Calculated properties

Compound, Case, Method, Remark, "Minimax barrier for long-range diffusion starting at the lowest-energy site, charge state +1 [eV]"
interstitial H in amorphous In-Mg oxide (In:Mg = 5:1), 145-atom sample no. 6, r²SCAN, "a learned potential made the glass; the activation energy is too high, to judge by measurements on In-Ga-Zn oxides", 1.58
interstitial H in amorphous In-W-O with an In/W atomic ratio of 5/1, 165-atom sample no. 5, DD-PBE0, "a learned potential made the glass; the activation energy is too high, to judge by measurements on In-Ga-Zn oxides", 1.09
interstitial H in amorphous In-Al-Zn oxide (In:Al:Zn = 3:1:2), 154-atom sample no. 1, r²SCAN, "a learned potential made the glass; the activation energy is too high, to judge by measurements on In-Ga-Zn oxides", 1.28
H_i in a-In-Ga-Zn-O (In:Ga:Zn = 10:1:1), 177-atom sample no. 2, r²SCAN, "a learned potential made the glass; the activation energy is too high, to judge by measurements", 1.25
interstitial H in amorphous In-Si oxide (In:Si = 14:1), mean over samples, r²SCAN, "a learned potential made the glass; the activation energy is too high, to judge by measurements on In-Ga-Zn oxides", 1.28
interstitial H in amorphous Ga-Zn-O with an Ga/Zn atomic ratio of 2/1, 168-atom sample no. 7, HSE06 (relaxed in HSE06), "a learned potential made the glass; the activation energy is too high, to judge by measurements", 1.05
interstitial H in amorphous Sn-Zn-O with an Sn/Zn atomic ratio of 1/1, 155-atom sample no. 2, DD-PBE0, "a learned potential made the glass; the activation energy is too high, to judge by measurements on In-Ga-Zn oxides", 1.19
interstitial H in amorphous In-Ga-Zn oxide (In:Ga:Zn = 4:1:1), 174-atom sample no. 7, DD-PBE0, "a learned potential made the glass; the activation energy is too high, to judge by measurements; corrected for the glass's own relaxation", 0.93
interstitial H in amorphous In-Sn-O with an In/Sn atomic ratio of 9/1, 153-atom sample no. 2, HISS, "a learned potential made the glass; the activation energy is too high, to judge by measurements on In-Ga-Zn oxides", 1.11